Computed values

[r2SCAN + spin-orbit coupling] K3NaAg2Sb2 [Pm]: valence spin splitting = 0.00 meV, conduction spin splitting = 0.00 meV, conduction spin splitting coefficient α = 0.17 eV Å
[r2SCAN] SnPdCe [P-62m, no. 189]: formation energy = -0.93 eV/atom